* Sc2InAl3Cu3O12 (Cm, #8): GGA-PBEsol DOS near EF (about ±0.4 eV) 0.343 states/eV per atom, spin polarization P close to the Fermi level -54.43 %, largest local magnetic moment (spin contribution) 0.583 μB
* ZrSnS2Se2, atomically thin sheet, +1% equibiaxial in-plane strain: PET-MAD-S 1.6 (machine-learned potential) strain energy 2.092 meV atom⁻¹, average in-plane stress (tensile positive) 0.803 N/m
* Mn-Fe compound MnFe3 (Pmm2, #25): GGA-PBEsol atomic volume 9.9 Å³ per atom
* BaSrHfZrO6 (P2/m, #10): HSE06@PBE calculated band gap Eg 5.19 eV
* hafnium tin oxide HfSnO4 (R-3m, #166): LAK calculated band gap Eg 3.23 eV
* MoN (P63/mmc), +2% biaxial strain in the (0001) plane: PW91 DOS near EF (about ±0.2 eV) 0.390 states/eV per atom
* barium tin niobium oxide BaSnNb2O6 (P4/mmm, #123): GGA-PBE (remark: doubtful: it includes the strain energy of another functional's geometry) E_f -2.33 eV/atom
* TeCl2 (P42/mnm, #136): LDA hole eff. mass (directional harmonic avg.) 1.146 m0
* lacunar spinel Mo4AlS8 (F-43m, #216), ε_biax = +1.5% in the (001) plane, all other strains zero: GGA-PBE largest local magnetic moment (spin contribution) 0.000 μB
* ordered Ba0.5Ca0.5H2 (Pmn21, #31): GLLB-SC calculated lowest direct bandgap 5.765 eV
* ZrAl (P4/mmm): SevenNet-l3i5 (machine-learned potential) lowest optical phonon frequency at Γ (imaginary shown as negative) 238.2 cm^-1
* sodium cobalt oxide Na2Co2O3 (P21/c, #14): r²SCAN magnetic moment per atom 0.00 μ_B/atom
* barium titanium tin oxide Ba2TiSnO6 (P4/mmm, #123): GGA-PBEsol calculated band gap Eg 1.82 eV
* Mg3ZnO4 (Pm-3m), at 15 GPa: LDA (remark: without LO-TO splitting) top zone-centre optical mode 590 cm^-1
* ordered Cd0.5Hg0.5S (R3m, #160): GGA-PBE elastic modulus C44 14.24 GPa, Hill-averaged Poisson ratio 0.356, longitudinal acoustic velocity (polycrystalline average) 3.553 km/s, transverse acoustic velocity vT in polycrystalline form 1.679 km/s, Debye temperature ΘD from the average sound velocity 188.5 K
* FeCrSiGe (P21, #4), +0.5% (100) biaxial strain: MACE-MPA-0 (machine-learned potential) strain energy 0.499 meV atom⁻¹, mean in-plane normal stress in the tension-positive convention 1.267 GPa